## KGeO6I (P312), +2.4% strain applied along the [1-100] axis
PBEsol0 results
theoretical lowest direct band-gap energy E_dir: 5.632 eV
strain energy: 4.255 meV atom⁻¹
tension-positive uniaxial stress: 3.990 GPa

## ordered ZnS0.5Se0.5 (P-4m2), biaxially strained by +2.4% in the (001) plane
Stillinger-Weber (force field) results
strain energy: 7.679 meV atom⁻¹
average in-plane stress (tensile positive): 2.378 GPa